DFT results

dissociation of adsorbed cyclo[CH(CH2CH3)CH2CH2CH2CH2] into cyclo[C(CH2CH3)CH2CH2CH2CH2]* and H* on Rh(100) was studied in harmonic transition-state theory on optB88-vdW//rev-vdW-DF2 (remark: the same calculation in rev-vdW-DF2 missed its lab check on barriers), where its log10 k_f(200 °C) in s⁻¹ equals 5.9, its log10 k_f(300 °C) in s⁻¹ equals 7.0, its log10 k_f(400 °C) in s⁻¹ equals 7.9, its log10(k_rev/s⁻¹) at 300 °C, per site at unit coverages equals 7.6 and its log10 of the fraction of gas-phase collisions with the surface that lead to reaction at 300 °C equals -0.7.

N2O* → N2* + O* on Ru(0001) with 3.1 Me-amd per nm² (1.59 nm² cell, Me-amd: N,N'-dimethylacetamidinate) was studied in harmonic transition-state theory on rev-vdW-DF2 (remark: this method missed its lab check on clean surfaces' barriers; the saddle has no imaginary mode on a rigid slab; the saddle is mainly another motion than the bond's breaking), where its log10 k_f(200 °C) in s⁻¹ equals 10.5, its log10 k_f(300 °C) in s⁻¹ equals 10.9, its log10 k_f(400 °C) in s⁻¹ equals 11.2, its log10(k_rev/s⁻¹) at 300 °C, per site at unit coverages equals -14.0 and its log10 of the reactive uptake coefficient at 300 °C, excluding site blocking by the layer equals 0.0.

Within harmonic transition-state theory on RPBE//rev-vdW-DF2, the elementary step CH3OH* → CH2OH* + H* on CH2CHCH2-covered Ir(111) with 2.9 preadsorbed CH2CHCH2 per nm² (lateral cell area: 1.03 nm²) (remark: the reactant is unbound in this method, so this means little) is found to have a log10 k_f(200 °C) in s⁻¹ of -0.7, a log10 k_f(300 °C) in s⁻¹ of 1.5 and a log10 k_f(400 °C) in s⁻¹ of 3.0.

the elementary step (CH3)3CNH2(ad) → CH3C(CH2)(CH3)NH2(ad) + H(ad) on acac-modified Mo(110) (ligand density 2.3 nm⁻²) (1.75 nm² cell, acac: acetylacetonate) was studied in harmonic transition-state theory on r²SCAN+rVV10//rev-vdW-DF2 (remark: the same calculation in rev-vdW-DF2 missed its lab check on clean surfaces' barriers; the layer has a lower arrangement that the search missed; may be too fast, as any rise to the separated fragments isn't counted), where its log10 k_f(200 °C) in s⁻¹ equals 6.0, its log10 k_f(300 °C) in s⁻¹ equals 7.2 and its log10 k_f(400 °C) in s⁻¹ equals 8.0.